DFT results

Within r2SCAN meta-GGA, Li3NdSb2 (lithium neodymium antimonide) in P-3m1 is found to have an enthalpy of formation of -1.00 eV atom⁻¹. Within r2SCAN+rVV10, GeHfTe4 in Cmc2_1 is found to have a magnetization M of 0.00 Bohr magnetons per atom. InMoF6 (indium molybdenum fluoride) in R-3 was studied in r2SCAN+U, where its atomic volume equals 14.4 Å^3/atom. Within r2SCAN+rVV10, wurtzite-derived BeN2Si is found to have a magnetization M of 0.00 Bohr magnetons per atom. EuOs4B4 in P42/n was studied in DFT (PBE), where its calculated density equals 13.72 g/cc, its energy above the lowest-energy combination of other phases equals -15 meV per atom, its cohesive energy equals 7.05 eV atom⁻¹ and its D(E_F) equals 0.77 per eV per atom. Ca2O6Sr in P-62m was studied in r2SCAN meta-GGA, where its atomic volume equals 15.0 Å^3/atom. Within HSE06 hybrid DFT, FNTh in R-3m is found to have an enthalpy of formation of -2.99 eV atom⁻¹. Within r2SCAN meta-GGA, Mg2HgF6 (magnesium mercury fluoride) in P-31m is found to have an enthalpy of formation of -3.06 eV atom⁻¹. Zr2Ni3Si in P63/mmc was studied in r2SCAN+rVV10, where its calculated density equals 7.72 g/cc, its energy above the lowest-energy combination of other phases equals 48 meV per atom, its cohesive energy equals 5.90 eV atom⁻¹ and its D(E_F) equals 0.77 per eV per atom. RbTl4Br5 in C2/m was studied in r2SCAN meta-GGA, where its calculated density equals 5.67 g/cc, its energy above the lowest-energy combination of other phases equals 5 meV per atom and its cohesive energy equals 2.75 eV atom⁻¹. Within r2SCAN meta-GGA, Rb2MgFeF6 in I4/mmm is found to have a max. atomic moment of 3.43 μ_B, a J_s of 0.00 T and a ferromagnetic stabilization energy relative to the lowest competing magnetic order of -1 meV per magnetic atom. Os4Be2Si3 (osmium beryllium silicide) in Amm2 was studied in r2SCAN meta-GGA, where its atomic volume equals 11.9 Å^3/atom.